clean TiN(100), ordered monolayer of the phosphonic acid C6H7O3P (R-PO(OH)2 → RPO3H* + ½ H2, R = phenyl), 3.74 × 10¹⁴ molecules/cm², 1 per cell by BEEF-vdW on rev-vdW-DF2 geometries (remark: not checked against measurements) => reaction energy per molecule (from the uncoated surface and the gas, negative if favourable) -2.92 eV, work function of the uncoated surface 3.15 eV
amorphous Ta2O5 surface bearing 4.7 OH groups per nm², reaction [C4H12NSi]* + Ru(tmm)(CO)3 → [C4H12NSi]Ru(tmm)(CO)2* + CO (Ru(tmm)(CO)3 = tricarbonyl(trimethylenemethane)ruthenium) at a full inhibitor layer of bis(dimethylamino)dimethylsilane (bound by SiMe2(NMe2)2 + H* → SiC4H12N* + C2H7N; 3.1 per nm²), less one molecule per cell,, cell footprint 1.27 nm², gas pressure set to 10 Pa by transition-state theory on r2SCAN+rVV10 (remark: not checked against measurements; an unconfirmed saddle; one patch of a glass that a learned potential made; the slab has a lower form; with estimated vibrations) => log10 of the prefactor of the reaction from the adsorbed state in s⁻¹ (250 °C) 12.9, log10 of the rate constant of the reaction from the adsorbed state in s⁻¹ (250 °C) -5.2